Relaxed structures from a DFT study of SiCl4 adsorbed on Ni-terminated δ-Ni2Si(100) (axes b < a < c) precovered with 5.7 CO per nm²

They can include metastable forms and reference structures, such as a clean host or a free molecule. Learned potentials proposed many of the starting structures, and made any amorphous part.

A slab (C6Cl4Ni48O6Si25), relaxed in rev-vdW-DF2 with the first 32 atoms held:
89
Lattice="10.2355 0 0 -0.551 10.2207 0 0 0 25" pbc="T T F"
Ni 0.311 1.679 6
Ni 7.85 4.234 6
Ni 5.154 6.789 6
Ni 2.457 9.344 6
Ni 4.737 0.949 6.646
Ni 2.041 3.504 6.646
Ni 9.58 6.059 6.646
Ni 6.883 8.614 6.646
Si 9.008 0.055 6.872
Si 6.311 2.61 6.872
Si 3.615 5.165 6.872
Si 0.918 7.72 6.872
Si 2.542 1.332 7.232
Si -0.155 3.887 7.232
Si 7.384 6.443 7.232
Si 4.687 8.998 7.232
Ni 8.507 2.226 7.459
Ni 5.81 4.782 7.459
Ni 3.114 7.337 7.459
Ni 0.417 9.892 7.459
Ni 6.777 0.401 8.104
Ni 4.081 2.956 8.104
Ni 1.384 5.511 8.104
Ni 8.923 8.067 8.104
Ni 0.762 2.154 8.508
Ni 8.3 4.709 8.508
Ni 5.604 7.264 8.508
Ni 2.907 9.819 8.508
Ni 9.268 0.329 9.154
Ni 6.571 2.884 9.154
Ni 3.874 5.439 9.154
Ni 1.178 7.994 9.154
Si 5.005 1.232 9.296
Si 2.304 3.786 9.307
Si 9.847 6.338 9.308
Si 7.152 8.896 9.296
Si 8.741 2.473 9.745
Si 6.061 5.037 9.731
Si 0.658 10.156 9.731
Si 3.339 7.575 9.8
Ni 2.794 1.601 9.89
Ni 0.071 4.126 9.888
Ni 7.639 6.709 9.89
Ni 4.934 9.257 9.883
Ni 1.778 5.927 10.563
Ni 7.251 0.901 10.663
Ni 4.551 3.484 10.671
Ni 9.424 8.565 10.671
Ni 0.238 1.603 11.083
Ni 7.779 4.157 11.084
Ni 5.17 6.712 11.082
Ni 2.38 9.357 11.082
Ni 4.69 0.899 11.492
Ni 1.975 3.437 11.513
Ni 9.516 5.99 11.513
Ni 6.835 8.565 11.492
Si 6.212 2.512 12.143
Si 8.365 10.171 12.142
Si 2.468 1.275 12.157
Si -0.206 3.834 12.174
Si 3.512 5.062 12.172
Si 7.33 6.366 12.157
Ni 3.06 7.28 12.242
Si 0.82 7.612 12.173
Si 4.627 8.934 12.155
Ni 8.467 2.184 12.602
Ni 5.776 4.738 12.64
Ni 0.376 9.855 12.64
Ni 1.312 5.436 12.935
Ni 6.67 0.288 12.988
Ni 3.968 2.834 12.991
Ni 8.806 7.947 12.991
C 8.676 2.406 14.344
C 6.022 4.897 14.384
C 0.522 10.113 14.383
C 6.483 0.088 14.734
C 3.809 2.507 14.72
C 8.489 7.769 14.719
Cl 1.09 5.207 15.238
Cl 3.412 7.627 15.402
O 1.142 0.07 15.519
O 8.808 2.546 15.48
O 6.191 4.974 15.521
O 3.699 2.257 15.839
O 8.245 7.641 15.838
O 5.809 10.176 15.871
Si 2.233 6.408 16.524
Cl 3.362 5.179 17.667
Cl 0.952 7.494 17.651

A slab (C6Cl4Ni48O6Si25), relaxed in rev-vdW-DF2 with the first 32 atoms held:
89
Lattice="10.2355 0 0 -0.551 10.2207 0 0 0 25" pbc="T T F"
Ni 0.311 1.679 6
Ni 7.85 4.234 6
Ni 5.154 6.789 6
Ni 2.457 9.344 6
Ni 4.737 0.949 6.646
Ni 2.041 3.504 6.646
Ni 9.58 6.059 6.646
Ni 6.883 8.614 6.646
Si 9.008 0.055 6.872
Si 6.311 2.61 6.872
Si 3.615 5.165 6.872
Si 0.918 7.72 6.872
Si 2.542 1.332 7.232
Si -0.155 3.887 7.232
Si 7.384 6.443 7.232
Si 4.687 8.998 7.232
Ni 8.507 2.226 7.459
Ni 5.81 4.782 7.459
Ni 3.114 7.337 7.459
Ni 0.417 9.892 7.459
Ni 6.777 0.401 8.104
Ni 4.081 2.956 8.104
Ni 1.384 5.511 8.104
Ni 8.923 8.067 8.104
Ni 0.762 2.154 8.508
Ni 8.3 4.709 8.508
Ni 5.604 7.264 8.508
Ni 2.907 9.819 8.508
Ni 9.268 0.329 9.154
Ni 6.571 2.884 9.154
Ni 3.874 5.439 9.154
Ni 1.178 7.994 9.154
Si 4.998 1.224 9.302
Si 2.304 3.783 9.297
Si 9.846 6.34 9.296
Si 7.147 8.893 9.297
Si 3.348 7.591 9.735
Si 0.659 10.14 9.735
Si 8.735 2.462 9.799
Si 6.033 5.022 9.799
Ni 2.772 1.576 9.89
Ni 0.093 4.153 9.892
Ni 7.636 6.704 9.892
Ni 4.919 9.24 9.89
Ni 7.161 0.827 10.568
Ni 4.486 3.363 10.568
Ni 1.879 6.022 10.672
Ni 9.406 8.588 10.672
Ni 0.325 1.613 11.076
Ni 7.88 4.266 11.059
Ni 5.087 6.799 11.077
Ni 2.388 9.272 11.082
Ni 4.673 0.881 11.506
Ni 1.991 3.467 11.497
Ni 9.561 6.04 11.501
Ni 6.848 8.563 11.497
Si 2.502 1.287 12.172
Si 6.206 2.499 12.189
Si -0.198 3.836 12.179
Si 3.532 5.08 12.166
Si 7.335 6.397 12.179
Si 0.844 7.643 12.168
Si 4.645 8.955 12.172
Si 8.376 10.189 12.165
Ni 8.451 2.184 12.25
Ni 5.771 4.723 12.251
Ni 3.097 7.319 12.641
Ni 0.399 9.875 12.64
Ni 6.717 0.319 12.947
Ni 4.002 2.892 12.947
Ni 1.292 5.42 12.995
Ni 8.836 7.97 12.995
C 3.332 7.575 14.378
C 0.635 10.13 14.378
C 6.609 0.127 14.7
C 3.812 2.777 14.7
C 1.203 5.256 14.756
C 8.674 7.875 14.755
O 1.332 0.068 15.508
O 3.476 7.736 15.509
Cl 8.803 2.843 15.596
Cl 6.392 5.126 15.606
O 3.648 2.69 15.835
O 5.978 10.182 15.836
O 1.191 5.168 15.902
O 8.584 7.861 15.902
Si 7.578 3.959 16.801
Cl 6.412 2.722 17.905
Cl 8.698 5.136 18.011

A slab (C6Cl4Ni48O6Si25), relaxed in rev-vdW-DF2 with the first 32 atoms held:
89
Lattice="10.2355 0 0 -0.551 10.2207 0 0 0 25" pbc="T T F"
Ni 0.311 1.679 6
Ni 7.85 4.234 6
Ni 5.154 6.789 6
Ni 2.457 9.344 6
Ni 4.737 0.949 6.646
Ni 2.041 3.504 6.646
Ni 9.58 6.059 6.646
Ni 6.883 8.614 6.646
Si 9.008 0.055 6.872
Si 6.311 2.61 6.872
Si 3.615 5.165 6.872
Si 0.918 7.72 6.872
Si 2.542 1.332 7.232
Si -0.155 3.887 7.232
Si 7.384 6.443 7.232
Si 4.687 8.998 7.232
Ni 8.507 2.226 7.459
Ni 5.81 4.782 7.459
Ni 3.114 7.337 7.459
Ni 0.417 9.892 7.459
Ni 6.777 0.401 8.104
Ni 4.081 2.956 8.104
Ni 1.384 5.511 8.104
Ni 8.923 8.067 8.104
Ni 0.762 2.154 8.508
Ni 8.3 4.709 8.508
Ni 5.604 7.264 8.508
Ni 2.907 9.819 8.508
Ni 9.268 0.329 9.154
Ni 6.571 2.884 9.154
Ni 3.874 5.439 9.154
Ni 1.178 7.994 9.154
Si 5.002 1.225 9.306
Si 2.303 3.783 9.304
Si 9.844 6.336 9.304
Si 7.145 8.893 9.306
Si 6.059 5.046 9.723
Si 0.667 10.154 9.723
Si 8.724 2.456 9.802
Si 3.329 7.564 9.803
Ni 2.802 1.605 9.899
Ni 0.066 4.121 9.896
Ni 7.642 6.717 9.899
Ni 4.907 9.23 9.898
Ni 7.167 0.813 10.562
Ni 1.773 5.922 10.566
Ni 4.575 3.48 10.672
Ni 9.419 8.588 10.671
Ni 0.344 1.615 11.068
Ni 7.784 4.263 11.068
Ni 5.184 6.728 11.068
Ni 2.395 9.371 11.068
Ni 4.705 0.906 11.514
Ni 1.999 3.465 11.507
Ni 9.543 6.016 11.507
Ni 6.842 8.58 11.513
Si 2.505 1.288 12.177
Ni 8.476 2.193 12.215
Si 6.234 2.537 12.161
Si -0.19 3.85 12.206
Si 3.541 5.082 12.17
Si 7.341 6.403 12.177
Ni 3.08 7.302 12.218
Si 0.839 7.642 12.17
Si 4.659 8.968 12.213
Si 8.388 10.195 12.161
Ni 5.795 4.767 12.655
Ni 0.404 9.876 12.655
Ni 6.745 0.367 12.956
Ni 3.989 2.861 12.996
Ni 1.337 5.462 12.951
Ni 8.833 7.97 12.995
C 6.013 4.973 14.402
C 0.599 10.105 14.401
C 6.749 0.369 14.723
C 3.759 2.699 14.744
C 1.212 5.329 14.711
C 8.685 7.732 14.743
O 1.256 0.024 15.538
O 6.145 5.086 15.539
Cl 3.669 7.882 15.471
O 6.775 0.396 15.873
O 3.595 2.609 15.879
O 1.109 5.219 15.851
O 8.606 7.564 15.878
Si 3.906 8.132 17.5
Cl 5.844 7.764 17.98
Cl 3.404 10.039 17.984
Cl 2.69 6.822 18.465

A slab (C6Cl4Ni48O6Si25), relaxed in rev-vdW-DF2 with the first 32 atoms held:
89
Lattice="10.2355 0 0 -0.551 10.2207 0 0 0 25" pbc="T T F"
Ni 0.311 1.679 6
Ni 7.85 4.234 6
Ni 5.154 6.789 6
Ni 2.457 9.344 6
Ni 4.737 0.949 6.646
Ni 2.041 3.504 6.646
Ni 9.58 6.059 6.646
Ni 6.883 8.614 6.646
Si 9.008 0.055 6.872
Si 6.311 2.61 6.872
Si 3.615 5.165 6.872
Si 0.918 7.72 6.872
Si 2.542 1.332 7.232
Si -0.155 3.887 7.232
Si 7.384 6.443 7.232
Si 4.687 8.998 7.232
Ni 8.507 2.226 7.459
Ni 5.81 4.782 7.459
Ni 3.114 7.337 7.459
Ni 0.417 9.892 7.459
Ni 6.777 0.401 8.104
Ni 4.081 2.956 8.104
Ni 1.384 5.511 8.104
Ni 8.923 8.067 8.104
Ni 0.762 2.154 8.508
Ni 8.3 4.709 8.508
Ni 5.604 7.264 8.508
Ni 2.907 9.819 8.508
Ni 9.268 0.329 9.154
Ni 6.571 2.884 9.154
Ni 3.874 5.439 9.154
Ni 1.178 7.994 9.154
Si 5.007 1.234 9.304
Si 2.309 3.791 9.311
Si 9.848 6.343 9.305
Si 7.155 8.898 9.311
Si 8.747 2.481 9.742
Si 6.052 5.035 9.742
Si 3.361 7.599 9.737
Si 0.665 10.153 9.737
Ni 2.792 1.6 9.889
Ni 0.092 4.148 9.879
Ni 7.631 6.703 9.879
Ni 4.941 9.262 9.889
Ni 1.864 6.027 10.645
Ni 9.412 8.574 10.645
Ni 7.256 0.89 10.666
Ni 4.544 3.461 10.666
Ni 0.228 1.594 11.086
Ni 7.764 4.143 11.09
Ni 5.073 6.701 11.086
Ni 2.376 9.259 11.101
Ni 4.667 0.874 11.499
Ni 1.959 3.431 11.514
Ni 9.497 5.972 11.502
Ni 6.814 8.529 11.514
Si 2.462 1.251 12.148
Si 6.192 2.484 12.145
Si 9.998 3.803 12.143
Si 7.304 6.356 12.143
Si 4.611 8.914 12.148
Si 3.483 5.049 12.161
Si 0.802 7.598 12.16
Si 8.348 10.138 12.161
Ni 8.445 2.159 12.607
Ni 5.747 4.716 12.607
Ni 3.064 7.281 12.617
Ni 0.364 9.84 12.617
Ni 1.245 5.398 12.948
Ni 8.817 7.922 12.948
Ni 6.656 0.255 12.993
Ni 3.942 2.827 12.993
C 3.386 7.383 14.347
C 0.448 10.167 14.347
C 8.608 2.38 14.352
C 5.957 4.891 14.352
C 6.417 0.049 14.731
C 3.749 2.576 14.731
Cl 0.841 5.144 15.266
Cl 8.585 7.505 15.266
O 1.016 0.203 15.471
O 8.692 2.515 15.494
O 6.088 4.983 15.494
O 3.642 7.414 15.471
O 3.605 2.41 15.862
O 5.708 10.116 15.862
Si -0.302 6.433 16.436
Cl 0.922 7.725 17.391
Cl 8.867 5.308 17.733

A slab (C6Cl4Ni48O6Si25), relaxed in rev-vdW-DF2 with the first 32 atoms held:
89
Lattice="10.2355 0 0 -0.551 10.2207 0 0 0 25" pbc="T T F"
Ni 0.311 1.679 6
Ni 7.85 4.234 6
Ni 5.154 6.789 6
Ni 2.457 9.344 6
Ni 4.737 0.949 6.646
Ni 2.041 3.504 6.646
Ni 9.58 6.059 6.646
Ni 6.883 8.614 6.646
Si 9.008 0.055 6.872
Si 6.311 2.61 6.872
Si 3.615 5.165 6.872
Si 0.918 7.72 6.872
Si 2.542 1.332 7.232
Si -0.155 3.887 7.232
Si 7.384 6.443 7.232
Si 4.687 8.998 7.232
Ni 8.507 2.226 7.459
Ni 5.81 4.782 7.459
Ni 3.114 7.337 7.459
Ni 0.417 9.892 7.459
Ni 6.777 0.401 8.104
Ni 4.081 2.956 8.104
Ni 1.384 5.511 8.104
Ni 8.923 8.067 8.104
Ni 0.762 2.154 8.508
Ni 8.3 4.709 8.508
Ni 5.604 7.264 8.508
Ni 2.907 9.819 8.508
Ni 9.268 0.329 9.154
Ni 6.571 2.884 9.154
Ni 3.874 5.439 9.154
Ni 1.178 7.994 9.154
Si 5.002 1.225 9.306
Si 2.302 3.783 9.303
Si 9.843 6.335 9.303
Si 7.145 8.894 9.308
Si 6.061 5.044 9.722
Si 0.666 10.156 9.724
Si 8.723 2.453 9.806
Si 3.333 7.565 9.8
Ni 2.8 1.607 9.898
Ni 0.065 4.12 9.895
Ni 7.643 6.717 9.899
Ni 4.909 9.232 9.9
Ni 7.168 0.812 10.569
Ni 1.775 5.922 10.56
Ni 4.577 3.479 10.672
Ni 9.412 8.594 10.671
Ni 0.341 1.612 11.076
Ni 7.788 4.261 11.068
Ni 5.188 6.725 11.068
Ni 2.401 9.374 11.058
Ni 4.699 0.908 11.51
Ni 1.998 3.473 11.51
Ni 9.545 6.017 11.508
Ni 6.842 8.581 11.515
Si 0.842 7.645 12.143
Si 2.497 1.297 12.174
Ni 8.474 2.194 12.224
Si 6.232 2.533 12.167
Si -0.184 3.86 12.208
Si 3.546 5.085 12.163
Si 7.345 6.402 12.176
Ni 3.084 7.305 12.211
Si 4.653 8.963 12.213
Si 8.386 10.192 12.186
Ni 0.41 9.87 12.65
Ni 5.798 4.764 12.656
Ni 6.729 0.359 12.957
Ni 3.985 2.864 12.996
Ni 1.349 5.481 12.953
Ni 8.835 7.97 12.997
C 6.013 4.978 14.403
C 0.771 9.97 14.382
C 6.586 0.343 14.719
C 3.77 2.664 14.743
C 1.318 5.513 14.722
C 8.654 7.73 14.742
Cl 9.462 2.518 15.428
O 6.138 5.106 15.539
O 1.041 9.989 15.501
O 6.468 0.35 15.863
O 3.622 2.533 15.876
O 1.311 5.57 15.87
O 8.532 7.555 15.873
Si 9.414 2.261 17.47
Cl 9.283 0.276 17.879
Cl 7.787 3.239 18.195
Cl 0.881 3.022 18.27

A slab (C6Ni48O6Si24), relaxed in rev-vdW-DF2 with the first 32 atoms held:
84
Lattice="10.2355 0 0 -0.551 10.2207 0 0 0 25" pbc="T T F"
Ni 0.311 1.679 6
Ni 7.85 4.234 6
Ni 5.154 6.789 6
Ni 2.457 9.344 6
Ni 4.737 0.949 6.646
Ni 2.041 3.504 6.646
Ni 9.58 6.059 6.646
Ni 6.883 8.614 6.646
Si 9.008 0.055 6.872
Si 6.311 2.61 6.872
Si 3.615 5.165 6.872
Si 0.918 7.72 6.872
Si 2.542 1.332 7.232
Si -0.155 3.887 7.232
Si 7.384 6.443 7.232
Si 4.687 8.998 7.232
Ni 8.507 2.226 7.459
Ni 5.81 4.782 7.459
Ni 3.114 7.337 7.459
Ni 0.417 9.892 7.459
Ni 6.777 0.401 8.104
Ni 4.081 2.956 8.104
Ni 1.384 5.511 8.104
Ni 8.923 8.067 8.104
Ni 0.762 2.154 8.508
Ni 8.3 4.709 8.508
Ni 5.604 7.264 8.508
Ni 2.907 9.819 8.508
Ni 9.268 0.329 9.154
Ni 6.571 2.884 9.154
Ni 3.874 5.439 9.154
Ni 1.178 7.994 9.154
Si 4.997 1.223 9.306
Si 2.305 3.781 9.299
Si 9.845 6.34 9.293
Si 7.145 8.894 9.3
Si 3.346 7.592 9.735
Si 0.659 10.138 9.736
Si 8.738 2.462 9.797
Si 6.034 5.025 9.795
Ni 2.771 1.574 9.896
Ni 0.095 4.153 9.893
Ni 7.634 6.708 9.893
Ni 4.916 9.241 9.895
Ni 7.161 0.827 10.565
Ni 4.484 3.363 10.564
Ni 1.877 6.019 10.671
Ni 9.403 8.589 10.673
Ni 0.332 1.61 11.077
Ni 7.885 4.27 11.055
Ni 5.088 6.808 11.072
Ni 2.395 9.276 11.079
Ni 4.675 0.887 11.514
Ni 1.996 3.468 11.501
Ni 9.559 6.043 11.496
Ni 6.846 8.573 11.502
Si 2.506 1.296 12.187
Ni 8.455 2.188 12.233
Si 6.212 2.508 12.181
Si -0.196 3.832 12.179
Ni 5.773 4.729 12.231
Si 3.535 5.084 12.16
Si 7.329 6.402 12.179
Si 0.844 7.642 12.159
Si 4.649 8.964 12.186
Si 8.38 10.193 12.168
Ni 3.095 7.319 12.63
Ni 0.403 9.87 12.633
Ni 6.727 0.337 12.952
Ni 4.014 2.908 12.951
Ni 1.286 5.419 12.994
Ni 8.831 7.969 12.996
C 3.32 7.533 14.375
C 0.663 10.049 14.377
C 6.635 0.289 14.719
C 3.918 2.864 14.717
C 1.046 5.245 14.741
C 8.61 7.773 14.743
O 3.46 7.667 15.509
O 0.842 10.146 15.509
O 6.569 0.263 15.866
O 3.845 2.843 15.864
O 0.876 5.131 15.872
O 8.451 7.647 15.874
